We ran r²SCAN on Hf4CN3 (R-3m) and found that its incompressibility is 271 GPa.
We ran r²SCAN on Ca3AlN3 (calcium aluminum nitride) (No. 176) and found that its incompressibility is 86 GPa.
When Sc2AsSe (No. 141) is calculated with r²SCAN, the incompressibility is 89 GPa.
When Sn4SiS6 (No. 9) is calculated with r2SCAN+rVV10, the incompressibility is 21 GPa.
When Ga7AlSb8 (gallium aluminum antimonide) (No. 216) is calculated with r2SCAN+rVV10, the incompressibility is 56 GPa.
We ran r²SCAN on LuN (Fm-3m) and found that its incompressibility is 186 GPa.
We ran r2SCAN+U on MgCrO4 (Cmcm) and found that its incompressibility is 72 GPa.
When Ba2IrO4 (barium iridium oxide) (No. 139) is calculated with r²SCAN, the incompressibility is 125 GPa.